| formula | system | functional | remark | O 1s XPS binding energy shift (initial-state approximation) referenced to the mean of all O sites in the defect-free film [eV] | O 1s binding energy shift in the initial-state approximation, relative to the same atom without the defect [eV] |
|---|---|---|---|---|---|
| amorphous InGaZnO4 of low density (4.75 g/cm³) | O atom (bonded to 1 In, 1 Ga and 1 Zn; to 2 In, 1 Ga and 1 Zn without the defect; 2.98 Å from the defect) at an O vacancy (charge 0; the missing O was bonded to 1 In, 1 Ga and 2 Zn; nearest metals Zn at 2.1 Å, Ga at 2.2 Å, In at 2.3 Å, Zn at 2.4 Å and Zn at 3.0 Å) | DFT-r2SCAN | not checked against measurements; a learned potential made the glass; with the core hole its sign may differ | 0.03 | 0.13 |